First-principles data

formula & system & functional & remark & log10 of the rate coefficient for crossing the barrier, in s⁻¹, at 700 °C & log10 of the rate coefficient for crossing the barrier, in s⁻¹, at 900 °C & log10 of the rate coefficient for crossing the barrier, in s⁻¹, at 1100 °C \\
\hline
otherwise clean GaN(10-10) with one Sc atom in the nearest like top site that isn't bonded to the site & reaction CH3* + H* → CH4(g) (recombinative desorption) at two bonded surface atoms (Ga-CH3 and N-H), 1.32 nm² simulation cell & transition-state theory on HSE06-D3(BJ)//r2SCAN+rVV10 & r2SCAN+rVV10 missed its lab check on barriers & 0.9 & 3.0 & 4.5 \\